DFT results

Ti2PdAu [#123] by r2SCAN -> Ti 3d electron count per atom (filled states) 2.9, mean energy of the filled titanium 3d states measured from the Fermi level -1.71 eV, Pd 4d electron count per atom (filled states) 9.2, mean energy of the filled palladium 4d states measured from the Fermi level -3.79 eV, Au 5d electron count per atom (filled states) 9.6, mean energy of the filled gold 5d states measured from the Fermi level -5.39 eV
Y2AgGa3 [#194] by r2SCAN -> Y 4d electron count per atom (filled states) 2.1, mean energy of the filled yttrium 4d states measured from the Fermi level -2.34 eV, Ag 4d electron count per atom (filled states) 9.7, mean energy of the filled silver 4d states measured from the Fermi level -5.45 eV, Ga 4s electron count per atom (filled states) 1.1, mean energy of the filled gallium 4s states measured from the Fermi level -6.87 eV
adolfpateraite (KUO2(SO4)(OH)·H2O) by r2SCAN -> H 1s electron count per atom (filled states) 0.3, band center ε_1s − E_VBM of occupied H states -6.39 eV, S 3p electron count per atom (filled states) 1.2, band center ε_3p − E_VBM of occupied S states -5.85 eV, O 2p electron count per atom (filled states) 4.7, band center ε_2p − E_VBM of occupied O states -2.59 eV
AgSc(SeO4)2 [R-3] by r2SCAN -> O 2p electron count per atom (filled states) 4.9, band center ε_2p − E_VBM of occupied O states -2.62 eV